Computed values

When ordered K$_{0.5}$Rb$_{0.5}$CaAs (P4mm, no. 99) is calculated with PBEsol+D3(BJ), the volume is 31 Å³/atom.
When fluorite ceric oxide is calculated with GGA-PBEsol, the calculated largest energy gap near the Fermi level is 1.985 eV and the calculated HOMO-LUMO gap is 1.985 eV. Experiment gives it a band gap of 3.19 eV.